Calculated properties

MeSO3H adsorbed on amorphous Al2O3 with 7.2 OH per nm², intact molecule, surface coverage 0.90 nm^-2
functional: r2SCAN+rVV10
remark: one small patch, and a learned potential made the glass; the surface is metastable, as it has a lower form; at best metastable, as a reacted form is lower in r2SCAN+rVV10
substrate deformation energy E<sub>def</sub>,sub: 0.66 eV
deformation energy of the adsorbate: 0.52 eV
adsorbate-surface interaction energy relative to the deformed fragments: -2.65 eV
dispersion component of the adsorption energy from the nonlocal correlation functional: -0.28 eV

the gas-phase dissociation RuF(CO)4 → RuF(CO)3 + CO
functional: r2SCAN-D4//ωB97X-D3(BJ)
remark: not checked against measurements
bond strength (BDE, 0 K): 1.23 eV

the gas-phase dissociation VBr3 → VBr2 + Br
functional: B2GP-PLYP-D3(BJ)//ωB97X-D3(BJ)
remark: not checked against measurements; an electronic state is unsure
bond strength (BDE, 0 K): 2.77 eV

O<sub>3</sub> on fully dehydroxylated α-quartz SiO<sub>2</sub>(0001), closed by siloxane bridges, intact molecule, surface coverage 0.70 nm^-2
functional: RPBE-D3//r2SCAN+rVV10
remark: not checked against measurements
electronic adsorption energy ΔE<sub>ads</sub>, exothermic negative: -0.16 eV

AlH(SH) → Al(SH) + H (gas phase)
functional: CCSD(T)//ωB97X-D3(BJ)
remark: not checked against measurements
bond strength (BDE, 0 K): 1.75 eV

the reaction CH3NH* → CH3* + NH* on Si-terminated TiSi(210) (axes b < c < a)
functional: harmonic transition-state theory on rev-vdW-DF2
remark: this method missed its lab check on barriers
base-10 logarithm of the forward reaction rate constant in s⁻¹ at 200 °C: 0.1
base-10 logarithm of the forward reaction rate constant in s⁻¹ at 300 °C: 2.5
base-10 logarithm of the forward reaction rate constant in s⁻¹ at 400 °C: 4.1
log10 of the reverse rate constant in s⁻¹ at 300 °C, per site at unit coverages: -4.2

hexagonal La2O3 (P-3m1), Pb on La's site
functional: r2SCAN with HSE06 band edges
remark: such peaks were too low in GaN; this method missed its lab check on levels
PL peak position for radiative electron capture by the +1 charge state: 1.65 eV

amorphous indium-zinc oxide (1:3 In:Zn), In atom (neighbours O at 2.09, 2.13, 2.19, 2.20 and 2.28 Å; H at 2.00 Å; nearest metal Zn at 2.82 Å; 2.0 Å from the defect) at interstitial H (charge -1; as H on metal; nearest metals In at 2.0 Å, In at 2.1 Å, Zn at 2.4 Å, Zn at 2.6 Å and Zn at 2.7 Å)
functional: r2SCAN
remark: such values missed their lab check, which had only other elements; a learned potential made the glass; usually not the lowest form at this charge
QCC C_Q for In-115: 122 MHz
EFG tensor asymmetry: 0.63

elementary step Si<sub>2</sub>H<sub>6</sub>* → SiH<sub>3</sub>SiH<sub>2</sub>* + H* on NiSi(111) (Ni/Si termination, Si precoverage 2.6 nm⁻²), supercell area of 1.16 nm²
functional: rev-vdW-DF2
Si-H bond length in the transition state (breaking bond): 1.70 Å
ν<sub>imag</sub> of the transition state (magnitude, slab frozen): 93 cm-1
net charge on the adsorbate at the saddle point (Bader partitioning): -0.04 e
change in forward activation energy on including zero-point energy: -0.03 eV

gas-phase reaction P(OEt)3 → P(OH)(OEt)2 + C2H4
functional: PBE0-D3(BJ)
size of the imaginary frequency along the reaction coordinate at the transition state: 1607 cm-1
breaking C-H bond length in the transition state: 1.291 Å
breaking O-C bond length in the transition state: 2.093 Å
O-H distance of the forming bond at the TS: 1.397 Å

gaseous Co(CO)3(NO)
functional: PBE0-D3(BJ)
r(Co-C) between the central atom and the ligand: 1.802 Å
r(Co-N) between the central atom and the ligand: 1.649 Å
IAO net atomic charge on the central cobalt atom: 0.70 e
net atomic charge of the central cobalt atom by Bader partitioning: 0.70 e

inward diffusion of N at the Si-terminated NiSi2(111) surface, 2.0 N atoms/nm², from its most stable site on the surface to that up to 2.58 Å deep
functional: r2SCAN+rVV10 + harmonic transition-state theory on rescaled rev-vdW-DF2 geometries and vibrations
remark: not checked against measurements
log₁₀[k(200 °C)/s⁻¹]: -3.2
log₁₀[k(300 °C)/s⁻¹]: -0.4
log₁₀[k(400 °C)/s⁻¹]: 1.6

a shorted capacitor of wurtzite Al0.67Sc0.33N (0001) between Zr-ended ZrB2(0001) electrodes, 8 cation planes thick, ordered alloy with zigzag chains of the rarer cation, AlB2-type ZrB2 strained to fit the film, abrupt single-domain model
functional: self-consistent HSE06 on r2SCAN+rVV10 geometries
remark: not checked against measurements; carriers spilled into the film in r2SCAN+rVV10, so barriers and fields reflect a pinned band edge, not the interface; a hybrid is unreliable in the metal
normal component of the electric field within the film (negative if directed against the polarisation): 10.4 MV/cm

clean Si-Co-Si trilayer-terminated CoSi<sub>2</sub>(111), Cl atom (in Cl3Zr; bonded to Zr, and to Si of the surface; one of 2 alike) of reacted ZrCl4 (split into Cl3Zr (on Co and Si) and Cl (on Co and Si)), areal coverage of 0.91 per square nanometer
functional: PBEsol ΔSCF on r2SCAN+rVV10 geometries
remark: its lab check passed, but had no case like this; other products may be lower
Cl 2p3/2 core-level binding energy (CLBE, Fermi-level reference, aligned to one measured peak): 198.81 eV

reaction RuCp2* → Ru(Cp)* + (Cp)* on Ru(0001)
functional: optB88-vdW//rev-vdW-DF2
remark: the same calculation in rev-vdW-DF2 missed its lab check; the saddle is mainly another motion than the bond's breaking
energy barrier for the surface reaction from the adsorbed initial state: 1.21 eV
energy of the activated complex relative to the reactant in the gas phase: 0.12 eV

the aqueous conversion of [CeF3(H2O)5]⁺ (dodecahedral, singlet) to [CeF3(H2O)6]⁺ (tricapped trigonal prismatic, singlet), balanced by liquid water
functional: ωB97M-V/SMD//B3LYP-D4 with 12 explicit outer waters and a learned potential's vibrations
remark: not checked against measurements; unsure by about 10 kJ/mol
ΔG° at 25 °C: 26.0 kJ/mol

octafluorocyclobutane adsorbed on a free monolayer of h-BN, intact molecule, surface coverage 0.74 nm^-2
functional: RPBE-D3//r2SCAN+rVV10
remark: not checked against measurements
electronic adsorption energy ΔE<sub>ads</sub>, exothermic negative: -0.19 eV

gas-phase reaction Al(CH3)2Cp → Al(CH3) + cyclo[CH(CH3)CHCHCHCH]
functional: transition-state theory on r2SCAN-D4//PBE0-D3(BJ) with Lindemann falloff
remark: the same calculation in ωB97M-V missed its lab check on main-group rates
log10(k<sub>uni</sub>/s⁻¹) at 300 °C, 100 Pa N<sub>2</sub> buffer gas: -15.1

SiH<sub>2</sub>OC(CH<sub>3</sub>)(CHC(CH<sub>3</sub>)(O))(a) → SiHOC(CH<sub>3</sub>)(CHC(CH<sub>3</sub>)(O))(a) + H(a) on molybdenum(111)
functional: harmonic transition-state theory on rev-vdW-DF2
remark: this method missed its lab check on barriers
base-10 logarithm of the forward reaction rate constant in s⁻¹ at 200 °C: 11.2
base-10 logarithm of the forward reaction rate constant in s⁻¹ at 300 °C: 11.6
base-10 logarithm of the forward reaction rate constant in s⁻¹ at 400 °C: 11.9
log10 of the reverse rate constant in s⁻¹ at 300 °C, per site at unit coverages: 9.0

single Pd atom on suspended pristine single-layer h-BN, 2% biaxial tension applied, adsorption site, 72-atom periodic sheet
functional: r2SCAN+rVV10
E<sub>HOMO</sub> − E<sub>vac</sub> (atom side): -4.76 eV
E<sub>LUMO</sub> − E<sub>vac</sub> (atom side): -2.47 eV

clean TiN(100), reaction [C4H9N]H* + Ru(EtCp)2 → [C4H9N]Ru(EtCp)* + EtCpH (Ru(EtCp)2 = bis(ethylcyclopentadienyl)ruthenium) at a full inhibitor layer of butylamine (bound by BuNH2 → C4H10N* + ½ H2; 5.6 per nm²), cell footprint 1.78 nm², gas pressure set to 10 Pa
functional: transition-state theory on r2SCAN+rVV10
remark: not checked against measurements; a structure isn't fully relaxed; from a constrained structure, not a true saddle; its electronic state is in doubt; with estimated vibrations
log10 of the attempt frequency for reaction from the adsorbed state in s⁻¹ at 250 °C: 13.5
log10 of the surface reaction rate constant relative to the adsorbed state, k in s⁻¹, T = 250 °C: -54.9

otherwise clean Si(001)-2×1, with its top layer of Ge, reaction SiHCl2* → SiCl2* + H* (decomposition of an adsorbed fragment; the group's H moves to a surface Ge atom that is two bonds from its site, and its Si atom bonds to a surface Ge atom that is three or more bonds from its site) at the two atoms of one dimer (Ge-SiHCl2 and Ge-H), 2.36 nm² cell
functional: r2SCAN+rVV10
remark: a bare dimer is flat rather than buckled in some state; its electronic state is in doubt
zero-point correction to the activation barrier: -0.03 eV

H<sub>3</sub>PO<sub>4</sub>-assisted water attack on B(OH)F–OSi(OH)<sub>3</sub> with B–O bond rupture in the aqueous phase (molecular model of borosilicate glass), 3 additional explicit H₂O, etchant at 1 mol L⁻¹, alternative pathway (associative) rather than the lowest found
functional: LC-ωPBE-D3(BJ)/SMD//B3LYP-D4
remark: this method missed its lab check
ΔG‡(25 °C, largest rise from reactants or any earlier minimum): 62.4 kJ/mol

bare W(110), reaction Hthd → C11H19O2* + H* (in which further bonds part too; Hthd = 2,2,6,6-tetramethyl-3,5-heptanedione (enol)), 1.48 nm² cell
functional: r2SCAN+rVV10
remark: not checked against measurements; other bonds change too
energy of the adsorbed products relative to the separated reactants: -3.73 eV

Sb replacing one Sn atom in isolated 1L puckered SnSe
functional: HSE06
remark: such values missed their lab check
(+/−) level relative to the valence band maximum: 1.02 eV
(+/−) level's depth below the conduction band minimum: 0.58 eV
absolute (+1/-1) transition level (vacuum level = 0): -3.75 eV

amorphous InGaZnO4 with 6.9 OH per nm², C atom (bonded to 3 H and Al; C-Al 2.00 Å; one of 2 alike) of intact adsorbed AlMe3, coverage 0.86 per nm²
functional: PBEsol ΔSCF on r2SCAN+rVV10 geometries
remark: its lab check passed, but had no case like this; one small patch, and a learned potential made the glass; the surface is metastable, as it has a lower form; at best metastable, as a reacted form is lower
C 1s core ionization energy (relative to the vacuum level of the surface with no adsorbate, calibrated using one experimental peak): 287.90 eV

the reaction Pt(MeCp)(CH3)* → Pt(MeCp)* + CH3* on Pt(111)
functional: rev-vdW-DF2
Pt-C bond length in the transition state (breaking bond): 2.16 Å
ν<sub>imag</sub> of the transition state (magnitude, slab frozen): 236 cm-1
net charge on the adsorbate at the saddle point (Bader partitioning): 0.14 e
change in forward activation energy on including zero-point energy: -0.07 eV

a (001) superlattice of rutile TiO2 and SnO2, 5 and 1 cation planes in turn, stress-free, space group Cmcm, the ideal rutile cell's axes a ≤ b
functional: r2SCAN+rVV10
remark: this method missed its lab check; the rutile cell can't hold a distortion that may lower it; undoped rutile TiO2 comes out much too soft
soft-mode frequency (E ∥ a): 81 cm-1
wavenumber of the soft transverse optical phonon polarised along b: 81 cm-1
soft phonon frequency for polarization along c: 65 cm-1
Δε<sub>soft</sub>/ε<sub>ion</sub> along a: 0.46
soft-mode fraction of the ionic dielectric constant along b: 0.46
soft-mode fraction of the ionic dielectric tensor component ε<sub>ion</sub>,cc: 0.48

gas-phase negative-ion formation process AlF + e⁻ → F⁻ + Al
functional: PBE0-D3(BJ)//ωB97X-D3(BJ)
remark: not checked against measurements
0 K thermochemical limit for the reaction: 3.48 eV

4H-SiC, vacancy-Ti pair (Va<sub>Si</sub>–Ti<sub>Si</sub>), 4H polytype, charge -3, spin 1/2, on the hexagonal site of Si and the quasi-cubic site of Si, about C1 symmetry, nucleus: Si with 4 C at 1.83 to 1.90 Å, 1.83 Å from the atom with the most spin
functional: r2SCAN on HSE06 geometries
spin density integrated over the atom's Voronoi cell: 0.004 electrons

polar orthorhombic (Pca21) ZrO2 with Gd on 6.25% of the cation sites and compensating vacancies on 1.56% of the O sites, (001) film at +3% biaxial strain, one quasi-random Zr30Gd2O63 cell, uniform polarization reversal with the polar and spacer layers swapping roles
functional: r2SCAN+rVV10
remark: not checked against measurements
reaction energy of polarization switching, E<sub>final</sub> − E<sub>initial</sub>, without dopant rearrangement: -6.6 meV per formula unit
switched charge density along c divided by two (P<sub>s</sub>): 36.1 μC cm⁻²

gas-phase dissociation TaEtCl3 → TaEtCl2 + Cl
functional: r2SCAN-D4//ωB97X-D3(BJ)
remark: not checked against measurements; a ground state's spin is unsure
bond strength (BDE, 0 K): 4.74 eV